Computed values

At the DFT-PBEsol level, Cd$_{2}$Pb$_{3}$Sn$_{3}$S$_{8}$ [Pmm2] (+1.5% uniaxial strain along [100], other dimensions held) shows a computed E$_{g}$ of 0.00 eV. According to DFT-HSE06, LuSc3O6 [R-3] has a computed E$_{g}$ of 5.90 eV.